Calculations on a Σ5(310) molybdenum grain boundary containing a tight-site vacancy, with O segregated to interstitial position 3 and C to the loose substitutional site with PET-MAD (a learned potential) yield a segregation energy per point defect of -1.54 eV, a grain boundary formation energy of -0.365 J/m² and a volume expansion per unit boundary area of 1.84 Å.
With PET-MAD (a learned potential), we obtain for a (10-11) grain boundary in Ru with O in hole 2 and O in hole 3 and O for its roomy atom and O for its tight atom, in a 4-fold cell a segregation energy per point defect of -0.973 eV, a grain boundary formation energy of -0.784 J/m² and a volume expansion per unit boundary area of 0.714 Å.
Calculations on the carbon diffusion step along a linkage running from substitutional Sn at the Si(0) position through Si(III) to O at the interface between Si(110) and SiO2 (model G, entry no. 7, r(Si–Si) = 2.42 Å, θ(Si–O–Si) = 128°), strained by -2.0% with PET-MAD (a learned potential) yield a formation energy E_f relative to the atom in bulk crystalline Si of 1.32 eV and an energy change ΔE of the diffusion jump of 2.52 eV.
Calculations on C hopping along CH2(for O)-Si⁴⁺-CH2(for O) at a Si(110)/SiO2 interface, model D (around 25: Si-O-Si 141° and 127°) with HSE06 hybrid DFT yield an energy change ΔE of the diffusion jump of 0.901 eV and a migration energy of 4.21 eV.
With the mean of r2SCAN and BEEF-vdW, we obtain for oxygen on Ti(0001) an Ead of O at 1/4 ML coverage of -6.08 eV, an E_ads(O) from 1/4 to 1/2 ML of -5.76 eV, a ΔE_ads(O, 1/2 → 1 ML) of -4.96 eV, a change in surface work function upon adsorption of 1/4 ML of -0.19 eV, a perpendicular O–substrate stretch at θ = 1/4 ML of 461 1/cm and a ΔE for exchanging the top two layers in the presence of oxygen of 0.00 eV atom⁻¹.
Calculations on the Sb_Si defect at film site 5 of Si/a-Ti0.50Si0.50 interface sample 23 (coordination environment: 6 Ti, 2 Si) with r2SCAN (VASP, relaxed) yield a segregation energy relative to the bulk of -0.283 eV, an n-SBH change of 0.0281 eV and a dopant-induced volume change of 5.15 Å^3.
Calculations on Pb hopping along Si⁰-Si²⁺-O at a rough Si(001)/SiO2 interface (entry 7: Si-Si 2.40 Å, Si-O-Si 132°) at +4.0% strain with PET-MAD (a learned potential) yield a formation energy E_f relative to the atom in bulk crystalline Si of 2.89 eV and an energy change ΔE of the diffusion jump of -2.39 eV.
With PET-MAD (a learned potential), we obtain for oxygen on the (111) face of iridium subjected to +4.5% strain an Ead of O at 1/4 ML coverage of -3.20 eV, an E_ads(O) from 1/4 to 1/2 ML of -2.43 eV, a ΔE_ads(O, 1/2 → 1 ML) of -1.65 eV and a perpendicular O–substrate stretch at θ = 1/4 ML of 389 1/cm.